perovskite-type SrTiO3/BaTiO3 superlattice with (110) interfaces, repeat unit of 3 + 1 cation layers, cell fully relaxed in Pm symmetry; r²SCAN+rVV10 (remark: not checked against measurements); proportion of the valence band edge derived from oxygen states: 0.99; normalised weight w_Ti at the conduction band edge: 0.93
rutile TiO2 supercell (8 formula units) with 1 Zr substituting for Ti, epitaxial (110) film at +2% misfit strain, monoclinic Cm; r²SCAN+rVV10 (remark: not checked against measurements; for one orientation of the dopants; its symmetry isn't settled); proportion of the valence band edge derived from oxygen states: 0.99; normalised weight w_Ti at the conduction band edge: 0.95
rutile-phase TiO2 containing 4 Y in place of Ti and 2 vacant O sites per 8 formula units, lowest in energy of the arrangements tried, cell shape and volume relaxed, space group P1; PBEsol (remark: not checked against measurements; the rutile cell is probably only metastable); proportion of the valence band edge derived from oxygen states: 0.90; proportion of the valence band edge derived from yttrium states: 0.07; normalised weight w_Ti at the conduction band edge: 0.86; normalised weight w_O at the conduction band edge: 0.10; normalised weight w_Y at the conduction band edge: 0.05
Hf-substituted anatase TiO2 (1 Hf on Ti sites per 16 formula units), P-4m2 symmetry, under stress-free conditions; r²SCAN+rVV10 (remark: not checked against measurements); proportion of the valence band edge derived from oxygen states: 0.97; normalised weight w_Ti at the conduction band edge: 0.97
Ruddlesden-Popper Sr2TiO4 with 1 La for Sr and 1 Sc for Ti in 4 formula units, lowest arrangement found, stress-free, space group P1; r²SCAN+rVV10 (remark: not checked against measurements); proportion of the valence band edge derived from oxygen states: 0.95; normalised weight w_Ti at the conduction band edge: 0.95
anatase-type TiO2 with Ti-site co-doping by 2 Sc and 2 Ta per 8 formula units, lowest-energy arrangement identified, zero stress, space group P-1; r²SCAN+rVV10 (remark: not checked against measurements); proportion of the valence band edge derived from oxygen states: 0.97; normalised weight w_Ti at the conduction band edge: 0.96
SrZrO3 perovskite, (001) film, biaxial ε∥ = 0%, SG Pnma; r²SCAN+rVV10 (remark: not checked against measurements); proportion of the valence band edge derived from oxygen states: 0.95; normalised weight w_Zr at the conduction band edge: 0.85; normalised weight w_Sr at the conduction band edge: 0.08; normalised weight w_O at the conduction band edge: 0.07
rutile TiO2 supercell (8 formula units) with 1 Zr substituting for Ti, P-1 phase under (101) epitaxial strain to match RuO2; r²SCAN+rVV10 (remark: not checked against measurements; for one orientation of the dopants); proportion of the valence band edge derived from oxygen states: 0.98; normalised weight w_Ti at the conduction band edge: 0.94; normalised weight w_O at the conduction band edge: 0.05